Relaxed structures from a DFT study of these cases:
- a 2-atom In cluster on α-cristobalite SiO2(101) with 2.4 OSiMe3 and 2.4 OH per nm²
- a single In adatom on α-cristobalite SiO2(101) with 2.4 OSiMe3 and 2.4 OH per nm²
- a 3-atom In cluster on α-cristobalite SiO2(101) with 2.4 OSiMe3 and 2.4 OH per nm²
- a 4-atom In cluster on α-cristobalite SiO2(101) with 2.4 OSiMe3 and 2.4 OH per nm²
- a 5-atom In cluster on α-cristobalite SiO2(101) with 2.4 OSiMe3 and 2.4 OH per nm²
- a 6-atom In cluster on α-cristobalite SiO2(101) with 2.4 OSiMe3 and 2.4 OH per nm²

They can include metastable forms and reference structures, such as a clean host or a free molecule. Learned potentials proposed many of the starting structures, and made any amorphous part.

A slab (C12H48In4O64Si36, net moment 2 μB), relaxed in r2SCAN+rVV10 with the first 40 atoms held:
164
Lattice="12.8567 0 0 -2.0524 12.6918 0 0 0 30.6" pbc="T T F"
H 7.08 2.814 2
H 3.353 5.987 2
H -0.375 9.16 2
H 8.755 12.333 2
H 1.73 0.184 2.474
H 10.859 3.357 2.474
H 7.132 6.53 2.474
H 3.405 9.703 2.474
O 5.86 1.102 3.332
O 2.133 4.275 3.332
O 11.262 7.448 3.332
O 7.535 10.621 3.332
Si 6.589 2.542 3.355
Si 2.862 5.715 3.355
Si -0.866 8.888 3.355
Si 8.264 12.061 3.355
Si 2.254 0.294 3.843
O 9.266 0.518 3.774
Si 11.383 3.467 3.843
O 5.539 3.691 3.774
Si 7.656 6.64 3.843
O 1.812 6.864 3.774
Si 3.929 9.813 3.843
O 10.942 10.037 3.774
O 0 2.816 3.898
O 9.129 5.989 3.898
O 5.402 9.162 3.898
O 1.675 12.335 3.898
Si 5.232 0.017 4.345
O 2.383 1.84 4.29
Si 1.505 3.19 4.345
O 11.512 5.013 4.29
Si 10.634 6.363 4.345
O 7.785 8.186 4.29
Si 6.907 9.536 4.345
O 4.058 11.358 4.29
O 7.806 2.577 4.414
O 4.078 5.75 4.414
O 0.351 8.923 4.414
O 9.48 12.096 4.414
Si 9.104 1.723 4.835
Si 5.377 4.892 4.848
Si 1.649 8.069 4.839
O 10.411 2.672 4.866
O 6.681 5.845 4.866
O 2.957 9.016 4.866
Si 10.778 11.235 4.854
O -0.774 12.19 4.866
O 5.281 0.632 5.838
O 10.675 7.002 5.828
O 6.934 10.151 5.846
O 1.518 3.8 5.852
O 8.884 1.123 6.31
O 5.183 4.294 6.334
O 1.431 7.485 6.323
O 10.586 10.64 6.344
O 9.614 5.061 7.21
O 2.12 11.402 7.236
Si 4.839 0.182 7.322
O 0.494 1.881 7.302
Si 10.25 6.546 7.315
O 5.88 8.219 7.256
Si 6.509 9.706 7.34
Si 1.126 3.366 7.361
O 11.099 0.577 7.656
O 7.379 3.766 7.73
O 3.636 6.935 7.669
Si 9.6 1.158 7.752
Si 5.867 4.321 7.799
Si 2.139 7.523 7.771
O -0.11 10.092 7.784
Si -1.619 10.664 7.828
O 3.734 1.212 7.887
O 9.137 7.555 7.905
O 5.396 10.712 7.945
O 0.022 4.367 7.996
O 6.111 0.225 8.312
Si 12.554 0.879 8.297
O 9.684 2.667 8.335
O 2.422 3.43 8.322
Si 8.879 4.065 8.257
O 11.537 6.591 8.283
Si 5.106 7.224 8.273
O 7.775 9.752 8.336
Si 1.389 10.42 8.302
O 5.914 5.831 8.389
O 2.208 9.026 8.374
O -1.553 12.175 8.408
O 8.727 0.232 8.729
Si 3.644 2.509 8.849
O 5.006 3.377 8.781
O 1.282 6.587 8.755
O 10.347 9.739 8.805
Si -0.083 5.731 8.865
Si 9 8.848 8.876
Si 5.317 12.055 8.85
O 12.458 1.484 9.799
O 8.924 4.681 9.755
O 5.051 7.831 9.777
O 1.427 11.056 9.793
H 12.081 2.361 9.915
H 8.503 5.533 9.909
H 4.671 8.706 9.904
H 1.079 11.945 9.922
O 3.398 1.999 10.353
O -0.303 5.418 10.428
O 8.727 8.337 10.368
H -0.023 8.516 10.383
O 5.145 11.689 10.405
H 7.725 2.14 10.607
H 6.037 1.751 10.948
H 11.166 8.213 10.863
H 3.912 4.965 11.15
H 9.944 0.305 11.206
C -0.657 8.163 11.201
C 7.052 1.696 11.345
H 0.954 3.645 11.426
H 6.887 6.023 11.352
H 2.293 6.85 11.444
H 6.377 9.858 11.35
H 5.279 3.986 11.679
Si -0.132 6.46 11.726
Si 5.502 12.636 11.74
Si 3.207 2.681 11.863
C 4.237 4.235 11.896
Si 8.085 8.119 11.881
H -0.536 8.874 12.022
H 0.861 2.009 12.081
H 8.461 5.619 12.08
C 7.63 6.326 12.098
C 6.538 9.119 12.135
C 7.338 12.615 12.066
H 7.103 2.321 12.243
C 1.395 2.96 12.151
H 5.661 8.472 12.168
C 1.641 6.564 12.273
H 7.723 11.622 12.303
H 2.012 5.629 12.691
H 10.628 5.657 12.804
H 9.62 0.574 12.916
H 4.205 4.728 12.871
H 3.479 11.819 12.89
H 3.363 0.48 12.979
H 1.734 7.334 13.044
H 9.645 9.705 12.955
H 4.894 1.351 13.115
C 3.811 1.465 13.13
C 11.678 5.739 13.089
H 7.136 6.224 13.072
H 10.252 8.058 13.128
C 9.35 8.667 13.132
H 6.603 9.65 13.087
H 1.227 3.366 13.153
C 4.532 11.923 13.156
H 12.036 4.738 13.341
H 4.902 10.935 13.429
H 11.743 6.361 13.987
H 4.597 12.566 14.038
H 3.526 1.802 14.131
H 8.917 8.614 14.136
In 6.486 3.731 15.222
In 9.142 2.513 15.312
In 7.651 6.176 16.234
In 10.323 4.941 16.326

A slab (C12H48In4O64Si36, net moment 2 μB), relaxed in r2SCAN+rVV10 with the first 40 atoms held:
164
Lattice="12.8567 0 0 -2.0524 12.6918 0 0 0 30.6" pbc="T T F"
H 7.08 2.814 2
H 3.353 5.987 2
H -0.375 9.16 2
H 8.755 12.333 2
H 1.73 0.184 2.474
H 10.859 3.357 2.474
H 7.132 6.53 2.474
H 3.405 9.703 2.474
O 5.86 1.102 3.332
O 2.133 4.275 3.332
O 11.262 7.448 3.332
O 7.535 10.621 3.332
Si 6.589 2.542 3.355
Si 2.862 5.715 3.355
Si -0.866 8.888 3.355
Si 8.264 12.061 3.355
Si 2.254 0.294 3.843
O 9.266 0.518 3.774
Si 11.383 3.467 3.843
O 5.539 3.691 3.774
Si 7.656 6.64 3.843
O 1.812 6.864 3.774
Si 3.929 9.813 3.843
O 10.942 10.037 3.774
O 0 2.816 3.898
O 9.129 5.989 3.898
O 5.402 9.162 3.898
O 1.675 12.335 3.898
Si 5.232 0.017 4.345
O 2.383 1.84 4.29
Si 1.505 3.19 4.345
O 11.512 5.013 4.29
Si 10.634 6.363 4.345
O 7.785 8.186 4.29
Si 6.907 9.536 4.345
O 4.058 11.358 4.29
O 7.806 2.577 4.414
O 4.078 5.75 4.414
O 0.351 8.923 4.414
O 9.48 12.096 4.414
Si 9.105 1.723 4.838
Si 5.376 4.892 4.847
Si 1.648 8.07 4.835
O 10.411 2.672 4.866
O 6.682 5.843 4.866
O 2.958 9.015 4.866
Si 10.777 11.235 4.856
O -0.773 12.189 4.865
O 5.3 0.624 5.838
O 10.682 6.981 5.839
O 6.949 10.15 5.845
O 1.504 3.797 5.854
O 8.891 1.128 6.317
O 5.167 4.299 6.332
O 1.411 7.488 6.314
O 10.581 10.652 6.351
O 9.58 5.073 7.245
O 5.865 8.22 7.235
O 2.063 11.411 7.207
Si 4.802 0.18 7.305
O 0.437 1.894 7.301
Si 10.237 6.549 7.33
Si 6.492 9.706 7.329
Si 1.09 3.371 7.36
O 3.614 6.94 7.649
O 11.058 0.575 7.742
O 7.346 3.77 7.739
O 3.701 1.243 7.809
Si 9.561 1.167 7.782
Si 5.837 4.332 7.801
Si 2.12 7.531 7.758
O -0.141 10.092 7.819
Si -1.643 10.683 7.843
O 9.132 7.587 7.885
O 5.363 10.722 7.887
O -0.007 4.377 8.001
O 6.034 0.196 8.346
Si 12.532 0.897 8.327
O 2.378 3.425 8.333
Si 8.837 4.075 8.284
O 11.501 6.583 8.332
Si 5.081 7.237 8.257
Si 1.368 10.428 8.297
O 9.641 2.675 8.367
O 5.884 5.842 8.391
O 2.192 9.036 8.357
O 7.733 9.753 8.358
O -1.567 12.196 8.419
O 8.65 0.248 8.734
O 1.261 6.597 8.737
Si 3.616 2.504 8.816
O 4.968 3.389 8.776
O 10.308 9.777 8.823
Si 5.263 12.032 8.834
Si -0.095 5.733 8.885
Si 8.978 8.859 8.879
O 5.007 7.866 9.748
O 12.487 1.52 9.828
O 8.854 4.684 9.786
O 1.444 11.071 9.784
H 12.164 2.421 9.931
H 8.482 5.559 9.935
H 4.632 8.745 9.866
H 1.125 11.968 9.925
O 3.398 1.927 10.295
H 0.074 8.529 10.316
O 8.712 8.32 10.361
O 5.124 11.606 10.381
O -0.249 5.424 10.461
H 6.487 1.662 10.801
H 11.317 8.192 10.933
H 8.181 2.134 10.962
H 7.888 11.356 10.99
H 2.516 6.757 11.099
H 10.207 0.379 11.246
C -0.48 8.181 11.191
C 7.377 1.563 11.431
H 4.217 4.73 11.374
H 1.218 3.623 11.642
C 7.63 12.197 11.641
Si 0.115 6.495 11.705
H 6.317 9.68 11.694
Si 5.773 12.453 11.675
H 5.551 3.65 11.77
Si 3.391 2.442 11.876
C 4.525 3.914 12.033
H 7.507 5.842 12.028
C 1.95 6.562 12.012
H 5.848 8.014 11.993
Si 8.303 8.195 11.963
H -0.316 8.916 11.983
H 9.272 5.886 12.087
H 1.018 1.96 12.198
C 1.631 2.859 12.305
C 6.568 8.786 12.264
H 4.868 0.557 12.443
H 7.145 2.044 12.387
C 8.367 6.391 12.426
H 2.325 5.641 12.459
H 9.796 10.116 12.492
H 8.033 11.978 12.634
H 2.165 7.376 12.711
H 3.206 0.212 12.917
C 3.97 0.993 12.882
C 9.52 9.178 12.98
H 4.152 11.105 12.984
H 4.525 4.298 13.056
H 11.063 5.749 13.143
C -0.716 5.874 13.249
H 10.437 8.619 13.17
C 4.994 11.758 13.226
H 1.546 3.209 13.337
H 6.44 9.013 13.325
H -0.296 4.906 13.537
H 8.326 6.297 13.516
In 11.168 2.101 13.739
H 5.712 11.177 13.807
H 4.203 1.276 13.912
H 9.076 9.424 13.949
H 4.62 12.559 13.868
H -0.536 6.567 14.076
In 8.567 3.067 14.699
In 9.016 12.61 15.613
In 8.416 0.82 16.513

A slab (C12H48In4O64Si36, net moment 2 μB), relaxed in r2SCAN+rVV10 with the first 40 atoms held:
164
Lattice="12.8567 0 0 -2.0524 12.6918 0 0 0 30.6" pbc="T T F"
H 7.08 2.814 2
H 3.353 5.987 2
H -0.375 9.16 2
H 8.755 12.333 2
H 1.73 0.184 2.474
H 10.859 3.357 2.474
H 7.132 6.53 2.474
H 3.405 9.703 2.474
O 5.86 1.102 3.332
O 2.133 4.275 3.332
O 11.262 7.448 3.332
O 7.535 10.621 3.332
Si 6.589 2.542 3.355
Si 2.862 5.715 3.355
Si -0.866 8.888 3.355
Si 8.264 12.061 3.355
Si 2.254 0.294 3.843
O 9.266 0.518 3.774
Si 11.383 3.467 3.843
O 5.539 3.691 3.774
Si 7.656 6.64 3.843
O 1.812 6.864 3.774
Si 3.929 9.813 3.843
O 10.942 10.037 3.774
O 0 2.816 3.898
O 9.129 5.989 3.898
O 5.402 9.162 3.898
O 1.675 12.335 3.898
Si 5.232 0.017 4.345
O 2.383 1.84 4.29
Si 1.505 3.19 4.345
O 11.512 5.013 4.29
Si 10.634 6.363 4.345
O 7.785 8.186 4.29
Si 6.907 9.536 4.345
O 4.058 11.358 4.29
O 7.806 2.577 4.414
O 4.078 5.75 4.414
O 0.351 8.923 4.414
O 9.48 12.096 4.414
Si 9.103 1.724 4.833
Si 5.377 4.893 4.846
Si 1.647 8.066 4.84
O 10.411 2.671 4.867
O 6.682 5.846 4.866
O 2.956 9.013 4.866
Si 10.781 11.234 4.856
O -0.776 12.194 4.867
O 5.258 0.651 5.829
O 1.54 3.804 5.845
O 10.672 7.001 5.832
O 6.922 10.159 5.844
O 8.878 1.128 6.308
O 5.188 4.301 6.335
O 1.419 7.463 6.316
O 10.621 10.629 6.35
O 9.605 5.08 7.226
O 2.126 11.419 7.22
Si 4.821 0.21 7.321
O 0.49 1.904 7.305
Si 10.245 6.563 7.325
O 5.846 8.242 7.253
Si 6.486 9.725 7.338
Si 1.131 3.387 7.351
O 11.096 0.589 7.645
Si 9.597 1.172 7.747
O 3.621 6.899 7.666
O 7.376 3.778 7.753
Si 5.864 4.338 7.801
Si 2.132 7.517 7.761
Si -1.609 10.669 7.845
O 3.727 1.248 7.891
O 0.024 4.411 7.935
O 9.138 7.582 7.913
O -0.099 10.1 7.885
O 5.386 10.736 7.955
O 6.119 0.272 8.275
Si 12.55 0.892 8.28
O 9.694 2.681 8.328
O 2.406 3.454 8.334
Si 8.879 4.075 8.268
O 11.525 6.61 8.304
Si 5.085 7.231 8.263
O 2.244 9.031 8.313
O 7.759 9.77 8.326
Si 1.431 10.437 8.31
O 5.921 5.853 8.383
O -1.564 12.188 8.403
O 8.732 0.247 8.731
O 4.994 3.409 8.783
O 1.263 6.625 8.781
O 10.33 9.769 8.827
Si 5.303 12.095 8.838
Si 3.634 2.535 8.862
Si -0.086 5.738 8.853
Si 8.98 8.873 8.881
O 1.609 11.18 9.726
O 12.457 1.464 9.802
O 8.937 4.681 9.771
O 5.016 7.851 9.763
H 4.592 8.708 9.874
H 12.061 2.329 9.95
H 8.385 5.442 9.972
O 3.391 2.085 10.385
H 7.547 2.188 10.421
O -0.305 5.319 10.391
O 8.685 8.39 10.381
O 5.108 11.77 10.398
H 0.972 11.121 10.46
H -0.241 8.382 10.63
H 10.914 7.963 10.844
H 5.882 1.853 10.896
H 3.513 5.152 10.91
H 6.648 6.129 11.012
C 6.918 1.813 11.233
H 6.327 9.937 11.203
H 9.819 0.588 11.305
C -0.965 7.934 11.318
H 0.798 3.522 11.429
H 5.023 4.391 11.411
Si 7.433 0.086 11.703
C 3.975 4.535 11.685
Si 3.163 2.866 11.835
Si -0.414 6.221 11.789
Si 7.907 8.112 11.821
In -1.472 11.783 11.801
C 7.281 6.359 11.873
H 1.965 6.877 11.927
H 8.066 5.606 11.967
C 9.248 0.133 12.119
H 0.922 1.909 12.13
H 7.038 2.505 12.071
C 6.482 9.282 12.06
C 1.334 2.923 12.165
H -1.011 8.569 12.209
H 5.555 8.729 12.223
H 7.624 11.842 12.312
H 10.272 5.223 12.399
H 3.947 5.098 12.619
C 1.24 6.431 12.614
H 3.308 12.029 12.742
H 6.641 6.258 12.755
C 11.252 5.296 12.875
H 6.654 9.912 12.934
H 9.407 0.746 13.012
H 11.615 4.277 13.034
H 1.663 5.507 13.002
C 4.348 12.07 13.078
H 3.551 0.874 13.242
C 3.935 1.898 13.22
H 5.021 1.853 13.168
H 1.124 3.32 13.161
H 9.919 7.656 13.24
C 9.109 8.383 13.215
H 9.553 9.382 13.163
In 0.79 10.633 13.264
H 4.659 11.052 13.318
H 1.118 7.121 13.456
H 11.13 5.763 13.855
H 4.385 12.667 13.991
H 3.661 2.361 14.172
H 8.57 8.317 14.165
In 10.262 12.216 14.496
In -0.402 11.031 15.9

A slab (C12H48In4O64Si36, net moment 2 μB), relaxed in r2SCAN+rVV10 with the first 40 atoms held:
164
Lattice="12.8567 0 0 -2.0524 12.6918 0 0 0 30.6" pbc="T T F"
H 7.08 2.814 2
H 3.353 5.987 2
H -0.375 9.16 2
H 8.755 12.333 2
H 1.73 0.184 2.474
H 10.859 3.357 2.474
H 7.132 6.53 2.474
H 3.405 9.703 2.474
O 5.86 1.102 3.332
O 2.133 4.275 3.332
O 11.262 7.448 3.332
O 7.535 10.621 3.332
Si 6.589 2.542 3.355
Si 2.862 5.715 3.355
Si -0.866 8.888 3.355
Si 8.264 12.061 3.355
Si 2.254 0.294 3.843
O 9.266 0.518 3.774
Si 11.383 3.467 3.843
O 5.539 3.691 3.774
Si 7.656 6.64 3.843
O 1.812 6.864 3.774
Si 3.929 9.813 3.843
O 10.942 10.037 3.774
O 0 2.816 3.898
O 9.129 5.989 3.898
O 5.402 9.162 3.898
O 1.675 12.335 3.898
Si 5.232 0.017 4.345
O 2.383 1.84 4.29
Si 1.505 3.19 4.345
O 11.512 5.013 4.29
Si 10.634 6.363 4.345
O 7.785 8.186 4.29
Si 6.907 9.536 4.345
O 4.058 11.358 4.29
O 7.806 2.577 4.414
O 4.078 5.75 4.414
O 0.351 8.923 4.414
O 9.48 12.096 4.414
Si 9.103 1.723 4.833
Si 5.377 4.892 4.846
Si 1.647 8.066 4.84
O 10.411 2.671 4.867
O 6.681 5.846 4.866
O 2.956 9.014 4.867
Si 10.78 11.234 4.857
O -0.775 12.193 4.867
O 5.262 0.649 5.83
O 1.542 3.805 5.844
O 10.668 7.004 5.831
O 6.923 10.165 5.84
O 8.878 1.125 6.309
O 5.188 4.299 6.335
O 1.42 7.463 6.317
O 10.621 10.63 6.352
O 9.603 5.084 7.225
O 5.843 8.254 7.248
O 2.127 11.43 7.238
Si 4.827 0.22 7.326
O 0.5 1.901 7.306
Si 1.134 3.387 7.35
Si 10.243 6.567 7.326
Si 6.487 9.734 7.335
O 11.103 0.593 7.638
Si 9.604 1.173 7.744
O 3.623 6.902 7.664
O 7.377 3.778 7.752
Si 5.867 4.344 7.8
Si 2.133 7.516 7.762
Si -1.608 10.671 7.847
O 3.738 1.267 7.888
O 0.02 4.407 7.927
O 9.14 7.584 7.921
O -0.097 10.101 7.879
O 5.388 10.749 7.95
O 6.126 0.285 8.281
Si 12.554 0.895 8.284
O 9.701 2.684 8.319
O 2.408 3.465 8.334
Si 8.881 4.075 8.266
O 11.528 6.611 8.3
Si 5.089 7.237 8.258
O 2.24 9.029 8.318
O 7.762 9.779 8.319
Si 1.431 10.438 8.315
O 5.931 5.863 8.371
O -1.563 12.189 8.409
O 8.74 0.255 8.737
O 4.996 3.428 8.793
Si -0.086 5.734 8.847
O 1.265 6.619 8.78
O 10.333 9.769 8.83
Si 5.309 12.104 8.839
Si 3.638 2.549 8.864
Si 8.979 8.88 8.883
O 1.592 11.19 9.73
O 12.452 1.476 9.8
O 8.94 4.675 9.772
O 5.021 7.851 9.76
H 12.076 2.351 9.938
H 4.611 8.714 9.873
H 8.367 5.418 9.986
O 3.395 2.093 10.383
O -0.308 5.308 10.383
O 8.671 8.408 10.383
O 5.113 11.767 10.397
H 7.647 2.205 10.526
H 1.056 10.989 10.516
H -0.276 8.364 10.599
H 10.887 7.926 10.838
H 5.952 1.862 10.884
H 3.591 5.146 11.002
H 6.677 6.109 11.025
H 9.857 0.428 11.306
C 6.966 1.801 11.281
C -0.986 7.914 11.301
H 6.313 9.944 11.25
H 0.831 3.565 11.443
H 5.073 4.338 11.517
Si 7.447 0.055 11.72
C 4.021 4.494 11.768
Si -0.415 6.212 11.78
Si 7.906 8.113 11.826
In -1.388 11.739 11.808
Si 3.172 2.838 11.851
C 7.314 6.348 11.881
H 1.963 6.874 11.895
H 8.114 5.61 11.968
C 9.261 0.063 12.147
H 0.904 1.928 12.089
C 6.451 9.245 12.075
H 7.035 2.458 12.153
C 1.343 2.928 12.166
H -1.029 8.56 12.183
H 5.53 8.667 12.175
H 10.293 5.169 12.387
H 7.595 11.774 12.426
C 1.245 6.431 12.59
H 3.979 5.027 12.72
H 3.311 11.99 12.733
H 6.683 6.234 12.767
C 11.263 5.283 12.876
H 9.438 0.741 12.988
H 1.673 5.509 12.978
H 6.583 9.827 12.988
H 3.557 0.768 13.125
H 11.652 4.28 13.07
C 4.348 12.028 13.078
C 3.916 1.799 13.199
H 5.004 1.782 13.178
H 1.132 3.299 13.172
H 9.934 7.701 13.233
C 9.106 8.407 13.218
H 9.523 9.418 13.177
In 0.802 10.564 13.348
H 4.658 11.009 13.311
H 1.132 7.124 13.431
H 11.113 5.773 13.84
H 4.377 12.616 13.997
H 3.599 2.179 14.175
H 8.571 8.316 14.168
In 10.309 12.377 14.448
In -0.42 11.177 15.938

A slab (C12H48In4O64Si36, net moment 2 μB), relaxed in PBEsol with the first 40 atoms held:
164
Lattice="12.8567 0 0 -2.0524 12.6918 0 0 0 30.6" pbc="T T F"
H 7.08 2.814 2
H 3.353 5.987 2
H -0.375 9.16 2
H 8.755 12.333 2
H 1.73 0.184 2.474
H 10.859 3.357 2.474
H 7.132 6.53 2.474
H 3.405 9.703 2.474
O 5.86 1.102 3.332
O 2.133 4.275 3.332
O 11.262 7.448 3.332
O 7.535 10.621 3.332
Si 6.589 2.542 3.355
Si 2.862 5.715 3.355
Si -0.866 8.888 3.355
Si 8.264 12.061 3.355
Si 2.254 0.294 3.843
O 9.266 0.518 3.774
Si 11.383 3.467 3.843
O 5.539 3.691 3.774
Si 7.656 6.64 3.843
O 1.812 6.864 3.774
Si 3.929 9.813 3.843
O 10.942 10.037 3.774
O 0 2.816 3.898
O 9.129 5.989 3.898
O 5.402 9.162 3.898
O 1.675 12.335 3.898
Si 5.232 0.017 4.345
O 2.383 1.84 4.29
Si 1.505 3.19 4.345
O 11.512 5.013 4.29
Si 10.634 6.363 4.345
O 7.785 8.186 4.29
Si 6.907 9.536 4.345
O 4.058 11.358 4.29
O 7.806 2.577 4.414
O 4.078 5.75 4.414
O 0.351 8.923 4.414
O 9.48 12.096 4.414
Si 9.105 1.721 4.849
Si 1.65 8.069 4.849
O 10.417 2.671 4.883
Si 5.378 4.89 4.861
O 6.688 5.845 4.882
O 2.964 9.015 4.882
Si 10.78 11.234 4.866
O -0.768 12.192 4.881
O 5.296 0.63 5.85
O 10.685 6.99 5.844
O 1.512 3.793 5.867
O 6.951 10.147 5.857
O 8.871 1.127 6.335
O 1.407 7.494 6.34
O 5.174 4.299 6.358
O 10.584 10.644 6.365
O 2.153 11.386 7.245
Si 4.873 0.17 7.346
O 0.513 1.865 7.342
O 9.653 5.035 7.253
Si 10.282 6.528 7.344
O 5.924 8.193 7.272
Si 1.143 3.357 7.39
Si 6.544 9.688 7.36
O 3.646 6.942 7.622
O 11.102 0.575 7.655
O 7.385 3.781 7.739
Si 9.597 1.153 7.781
Si 5.865 4.327 7.829
Si 2.147 7.527 7.779
O -0.092 10.101 7.79
O 3.759 1.19 7.931
O 9.156 7.527 7.945
Si -1.609 10.665 7.851
O 5.418 10.685 7.975
O 0.041 4.349 8.063
Si 12.546 0.876 8.335
O 2.454 3.426 8.34
Si 8.879 4.063 8.304
O 11.572 6.592 8.32
Si 5.097 7.23 8.287
Si 1.405 10.425 8.327
O 6.142 0.207 8.351
O 9.676 2.654 8.401
O 2.221 9.022 8.416
O 7.813 9.745 8.364
O 5.895 5.829 8.451
O -1.557 12.169 8.466
O 8.756 0.21 8.783
O 5.034 3.365 8.831
O 1.327 6.575 8.789
O 10.388 9.717 8.844
Si 3.664 2.495 8.894
Si -0.05 5.729 8.922
Si 9.033 8.828 8.916
Si 5.344 12.023 8.898
O 12.415 1.476 9.844
O 8.9 4.67 9.813
O 4.974 7.861 9.783
O 1.438 11.069 9.823
H 12.03 2.364 9.928
H 8.537 5.562 9.949
H 4.616 8.763 9.856
H 1.127 11.986 9.924
O 3.402 1.98 10.398
O 8.771 8.321 10.417
O -0.261 5.445 10.502
H 0.198 8.575 10.488
O 5.172 11.617 10.451
H 7.753 2.084 10.889
H 11.361 8.288 10.948
H 6.043 1.657 11.152
H 2.469 6.731 11.342
C -0.456 8.214 11.298
H 9.979 0.135 11.381
H 1.009 3.678 11.527
C 7.057 1.572 11.573
H 4.114 4.778 11.612
H 6.407 9.786 11.65
H 7.286 5.866 11.822
Si 0.04 6.491 11.791
Si 5.504 12.491 11.852
H 0.754 1.991 12.026
Si 3.162 2.489 11.977
Si 8.26 8.148 11.995
H 5.792 8.151 11.966
H 9.039 5.739 12.147
H -0.328 8.912 12.141
C 1.363 2.891 12.209
H 5.345 3.624 12.177
C 1.85 6.507 12.225
C 6.57 8.876 12.246
C 7.332 12.45 12.228
C 4.296 3.937 12.3
C 8.131 6.323 12.368
H 7.083 2.115 12.536
H 7.696 11.447 12.493
H 2.189 5.555 12.656
H 3.06 0.148 12.808
H 9.664 10.028 12.829
H 3.468 11.555 12.928
H 2.035 7.3 12.969
H 9.58 0.421 13.093
H 4.676 0.851 13.087
C 3.599 1.066 13.094
H 10.839 5.872 13.086
H 10.46 8.467 13.139
C 9.488 8.98 13.125
H 1.182 3.223 13.245
C -0.929 5.839 13.249
C 4.523 11.685 13.215
H 4.171 4.315 13.329
H 6.444 9.132 13.311
H 7.91 6.201 13.447
H -0.643 4.795 13.463
H 4.931 10.693 13.456
H 3.312 1.308 14.131
H -0.699 6.45 14.139
H 4.559 12.302 14.129
H 9.093 8.982 14.155
In 9.349 2.304 15.517
In 6.722 3.558 15.529
In 10.578 4.771 16.432
In 7.941 6.007 16.5
